Simulation summary

Q: What does optB88-vdW//rev-vdW-DF2 give for Al(N(CH₃)₂)2(C5H5) adsorbed on Al-terminated NiAl(100) (remark: the same calculation in rev-vdW-DF2 missed its lab check; an adsorbate's ring lies on the surface, and has nearly left its metal)?
A: The formation energy referenced to the free CpAl(N(CH₃)₂)2 molecule is -4.40 eV and the formation energy referenced to solid Al and gas-phase CH₄, NH₃ and H₂ is 4.51 eV.

Task: estimate the rev-vdW-DF2 result for one ruthenium atom adsorbed on the (101̄5) surface of ruthenium already carrying 13.3 oxygen atoms per square nanometer (in-plane cell area 1.35 nm²) (remark: this method missed its lab check on clean surfaces; the layer rearranges into a higher form than its reference, and a lower one may exist; the search may have missed a lower arrangement of the layer).
Answer: ΔE_f (reference: Ru(s)) 0.74 eV and ΔΔE_ads vs. clean surface (positive = weaker binding) 0.32 eV

Q: What does r2SCAN+rVV10//rev-vdW-DF2 give for OCCH₂CO(ads) on Ir(100) (remark: the same calculation in rev-vdW-DF2 missed its lab check)?
A: The formation energy relative to H₂O(g), CH₄(g) and H₂(g) is 3.38 eV.

Q: What does RPBE//rev-vdW-DF2 give for CHCHCCHCHCHO(ads) on Rh(100) (remark: the same calculation in rev-vdW-DF2 missed its lab check)?
A: The formation energy relative to CH₄(g), H₂O(g) and H₂(g) is 7.75 eV.